Computed values

Formula; System; Functional; Bader charge of the reacting La atom at the transition state [e]; Bader charge of the reacting F atom at the transition state [e]; Bader charge of the reacting Ga atom at the transition state [e]; Bader charge of the reacting C atom at the transition state [e]
(0001) LaF3; ligand transfer F* + Ga(CH3)3 → CH3* + GaF(CH3)2, which hands CH3 to a top La atom (originally bonded to 9 F), 1.33 nm² surface cell; r²SCAN+rVV10; 2.29; -0.80; 1.48; -0.42